Calculated properties

wz-ZnO with a cation-site Mg concentration of 50%, (0001) growth plane, -1% biaxial strain, disorder represented by a single quasi-random Zn24Mg24O48 supercell / GGA-PBEsol (remark: not checked against measurements) / vL along c at constant D: 7.16 km s⁻¹
wz-Al0.67Sc0.33N with a cation-site Y concentration of 8.33%, (0001) growth plane, +3% biaxial strain, disorder represented by a single quasi-random Al28Sc16Y4N48 supercell / LDA (remark: not checked against measurements) / vL along c at constant D: 7.74 km s⁻¹
wz-ZnO with a cation-site Mg concentration of 66.7%, (0001) growth plane, -2% biaxial strain, disorder represented by a single quasi-random Mg32Zn16O48 supercell / r2SCAN+rVV10 (remark: not checked against measurements) / vL along c at constant D: 7.91 km s⁻¹
hexagonal wurtzite Ga0.75Sc0.25N with compensating cation and N vacancies at sublattice site fractions of 2.08% and 2.08% respectively, 0 GPa, Ga35Sc12N47 quasirandom supercell, single configuration / r2SCAN+rVV10 (remark: not checked against measurements) / vL along c at constant D: 7.21 km s⁻¹
wz-ZnO with a cation-site Ca concentration of 41.7%, 0 GPa, Zn28Ca20O48 quasirandom supercell, single configuration / HSE06 (remark: not checked against measurements) / vL along c at constant D: 5.70 km s⁻¹
wz-GaN with a cation-site Sc concentration of 12.5%, 0 GPa, Ga42Sc6N48 quasirandom supercell, single configuration / LDA (remark: not checked against measurements) / vL along c at constant D: 7.67 km s⁻¹
ZnO (wurtzite), (0001) thin film under -2% biaxial strain / LDA (remark: not checked against measurements) / vL along c at constant D: 6.99 km s⁻¹
wz-Al0.75Sc0.25N with a cation-site La concentration of 8.33%, (0001) growth plane, +1% biaxial strain, disorder represented by a single quasi-random Al32Sc12La4N48 supercell / LDA (remark: not checked against measurements) / vL along c at constant D: 8.16 km s⁻¹
wz-AlN with a cation-site B concentration of 4.17%, (0001) growth plane, -1% biaxial strain, disorder represented by a single quasi-random Al46B2N48 supercell / LDA (remark: not checked against measurements) / vL along c at constant D: 11.30 km s⁻¹
wurtzite GaN with 18.8% Zn on the cation sublattice compensated by V_N on 6.25% of N sites, 0 GPa, Ga39Zn9N45 quasirandom supercell, single configuration / HSE06 (remark: not checked against measurements) / vL along c at constant D: 7.44 km s⁻¹
wz-Al0.83Sc0.17N with a cation-site Lu concentration of 8.33%, 0 GPa, Al36Sc8Lu4N48 quasirandom supercell, single configuration / GGA-PBEsol / vL along c at constant D: 8.16 km s⁻¹
wz-Zn0.67Mg0.33O with a cation-site Be concentration of 8.33%, 0 GPa, Zn28Mg16Be4O48 quasirandom supercell, single configuration / r²SCAN (remark: not checked against measurements) / vL along c at constant D: 7.04 km s⁻¹
wz-GaN with a cation-site Yb concentration of 4.17%, 0 GPa, Ga46Yb2N48 quasirandom supercell, single configuration / r2SCAN+rVV10 (remark: not checked against measurements) / vL along c at constant D: 7.73 km s⁻¹
wurtzite AlN with Mg on 25% of the cation sites and Ta on 12.5% of the cation sites, (0001) film at -1% biaxial strain, one quasi-random Al30Mg12Ta6N48 cell / LDA (remark: not checked against measurements) / vL along c at constant D: 7.94 km s⁻¹
wurtzite Al0.75Sc0.25N with 18.8% Ca on the cation sublattice compensated by V_N on 6.25% of N sites, 0 GPa, Al27Sc12Ca9N45 quasirandom supercell, single configuration / r2SCAN+rVV10 / vL along c at constant D: 7.74 km s⁻¹
wurtzite-type AlN with zinc substituted on 16.7% and titanium on 16.7% of the cation sites, (0001) growth plane, -2% biaxial strain, disorder represented by a single quasi-random Al32Zn8Ti8N48 supercell / r2SCAN+rVV10 (remark: not checked against measurements) / vL along c at constant D: 9.60 km s⁻¹
wz-GaN with a cation-site La concentration of 33.3%, (0001) growth plane, 0% biaxial strain, disorder represented by a single quasi-random Ga32La16N48 supercell / LDA (remark: not checked against measurements) / vL along c at constant D: 5.85 km s⁻¹
wurtzite-type AlN with boron substituted on 4.17% and yttrium on 4.17% of the cation sites, 0 GPa, Al44B2Y2N48 quasirandom supercell, single configuration / HSE06 / vL along c at constant D: 10.71 km s⁻¹
wurtzite Al0.75Sc0.25N with Si on 4.17% of the cation sites and C on 4.17% of the anion sites, stress-free, one quasi-random Al34Sc12Si2C2N46 cell / HSE06 / vL along c at constant D: 9.33 km s⁻¹
wurtzite-type AlN with gallium substituted on 16.7% and gadolinium on 16.7% of the cation sites, 0 GPa, Al32Ga8Gd8N48 quasirandom supercell, single configuration / GGA-PBEsol / vL along c at constant D: 7.82 km s⁻¹
wz-Ga0.75Sc0.25N with a cation-site B concentration of 12.5%, 0 GPa, Ga30Sc12B6N48 quasirandom supercell, single configuration / r²SCAN (remark: not checked against measurements) / vL along c at constant D: 7.44 km s⁻¹
wurtzite AlN with Ca on 16.7% of the cation sites and Hf on 16.7% of the cation sites, (0001) film at -1% biaxial strain, one quasi-random Al32Ca8Hf8N48 cell / LDA (remark: not checked against measurements) / vL along c at constant D: 7.34 km s⁻¹
wurtzite-type AlN with zinc substituted on 8.33% and titanium on 8.33% of the cation sites, 0 GPa, Al40Zn4Ti4N48 quasirandom supercell, single configuration / LDA / vL along c at constant D: 9.82 km s⁻¹
wurtzite Zn0.67Mg0.33O with Sr on 8.33% of the cation sites, stress-free, one quasi-random Zn28Mg16Sr4O48 cell / r²SCAN (remark: not checked against measurements) / vL along c at constant D: 6.46 km s⁻¹
wurtzite-type AlN with magnesium substituted on 16.7% and tantalum on 8.33% of the cation sites, (0001) growth plane, 0% biaxial strain, disorder represented by a single quasi-random Al36Mg8Ta4N48 supercell / LDA (remark: not checked against measurements) / vL along c at constant D: 8.71 km s⁻¹
wz-AlN with a cation-site Y concentration of 4.17%, 0 GPa, Al46Y2N48 quasirandom supercell, single configuration / LDA / vL along c at constant D: 10.42 km s⁻¹
hexagonal wurtzite Al0.83Sc0.17N with compensating cation and N vacancies at sublattice site fractions of 2.08% and 2.08% respectively, 0 GPa, Al39Sc8N47 quasirandom supercell, single configuration / GGA-PBEsol / vL along c at constant D: 9.05 km s⁻¹
wurtzite AlN with Hf on 4.17% of the cation sites and C on 4.17% of the anion sites, stress-free, one quasi-random Al46Hf2C2N46 cell / HSE06 / vL along c at constant D: 10.26 km s⁻¹
wurtzite Al0.75Sc0.25N with Si on 2.08% of the cation sites and C on 2.08% of the anion sites, stress-free, one quasi-random Al35Sc12SiCN47 cell / r²SCAN / vL along c at constant D: 9.36 km s⁻¹
wz-AlN with a cation-site Y concentration of 8.33%, (0001) growth plane, +3% biaxial strain, disorder represented by a single quasi-random Al44Y4N48 supercell / r²SCAN (remark: not checked against measurements) / vL along c at constant D: 9.61 km s⁻¹
wz-ZnO with 2.08% of the O sites vacant and no compensating defects, σ = 0, Zn48O47 supercell / r2SCAN+rVV10 (remark: not checked against measurements) / vL along c at constant D: 6.37 km s⁻¹
wurtzite GaN with Ca on 16.7% of the cation sites and Si on 16.7% of the cation sites, (0001) film at +2% biaxial strain, one quasi-random Ga32Ca8Si8N48 cell / r²SCAN (remark: not checked against measurements) / vL along c at constant D: 7.41 km s⁻¹